DFT results

LaAuAl$_{6}$ (P4/mmm) by hybrid DFT (HSE06) → calculated energy band gap 0.00 eV